Task: estimate the r²SCAN result for monoclinic In3PAsSb (space group Pm).
Answer: lattice parameter a 7.599 Å, cell parameter along the b axis 4.372 Å and lattice parameter c 10.71 Å